Simulation summary

1. initially clean Ni(111) after adsorption of 14.4 H atoms per nm², lateral cell area of 0.62 nm²: r2SCAN+rVV10 (remark: from a provisional projection) ICOHP_avg(H–Ni) for fcc-hollow H adatoms each bound to 3 Ni -1.52 eV, average ICOBI(H–Ni) (added H at fcc site, bound to 3 Ni) 0.21